Crystal, Space group, System, Functional, Remark, Result
cubic FeIrMnGa, "F-43m, no. 216", -, DFT-PBEsol, -, cell volume per atom 12.9 Å³ per atom
rhombohedral Sc8C3Se3O, "R-3m, no. 166", -, HISS, -, DOS within ~0.4 eV of EF 0.281 states/eV per atom
ZrNi3Zn2, P-3m1, "(10-10) surface, 3.6 Å film", AM05, doubtful: it includes the strain energy of another functional's geometry, γ_surf 2.38 J/m²
tetragonal Zr3Mn2Au (110) surface, "P4/mmm, no. 123", 6.7 Å thick film, DFT-HSE06, doubtful: it includes the strain energy of another functional's geometry, γ_surf 0.83 J/m²
monoclinic ordered Cd0.5Hg0.5Te, "P21/c, no. 14", "free-standing 2D crystal, layer count 1", rVV10, -, average electron effective mass 0.12 m0
Sn7Ge4Si, P3m1, "neutral Sn vacancy (site 7 of 7), 36-atom cell", DFT-HSE06, -, DOS within ~0.4 eV of EF 0.211 states/eV per atom
orthorhombic CaAuBi, "Cmc21, no. 36", "cadmium replacing gold, 1 in every 8 substituted", DFT-PBEsol, -, DOS within ~0.4 eV of EF 0.325 states/eV per atom
tetragonal TiVAs (100) surface, "P4/nmm, no. 129", 10.6 Å thick film, DFT-HSE06, -, DOS within ~0.2 eV of EF 0.385 states/eV per atom
rhombohedral MgFe6Ge4, "R-3m, no. 166", -, DFT-PBEsol, -, formation energy per atom -0.15 eV per atom
trigonal SrCuO6I, "P312, no. 149", -, DFT-HSE06, -, calculated band gap Eg 2.62 eV
orthorhombic ZrI2Cl, "Amm2, no. 38", -, vdW-DF2, -, calculated largest Eg near the Fermi energy 0.648 eV; calculated gap between the highest occupied and lowest unoccupied levels 0.240 eV
tetragonal TaPt (101) surface, "P4/mmm, no. 123", 13.8 Å thick film, HSE12s, -, DOS within ~0.2 eV of EF 0.520 states/eV per atom